| compound | symmetry | functional | ΔEf [eV/atom] |
|---|---|---|---|
| Y2AuSn | Amm2, orthorhombic | r2SCAN+rVV10 | -0.92 |
| Sn2Te5 | C2/m, monoclinic | r²SCAN | -0.12 |
| OsGe2 | C2/m, monoclinic | r²SCAN | -0.06 |
| Mn2Pd6Cu | P4_2/mnm, tetragonal | r2SCAN+rVV10 | -0.34 |
| LiHfPd | P4/nmm | r²SCAN | -0.49 |
| Hg2CdTe2S | I-4m2, tetragonal | r2SCAN+rVV10 | -0.27 |
| BiAuSe | Pca21 | r2SCAN+D4 | -0.14 |
| MnFeAs | P-62m, hexagonal | r²SCAN | -0.21 |
| ordered ZnSe0.8S0.2 | R3m, rhombohedral | HSE06+D3 | -0.85 |
| LaYTe3 | Cmcm, orthorhombic | r²SCAN | -1.78 |
| Li5CuAl2 | R-3m | r²SCAN | -0.15 |
| KPt4O8 | C2/m, monoclinic | HSE06 | -0.62 |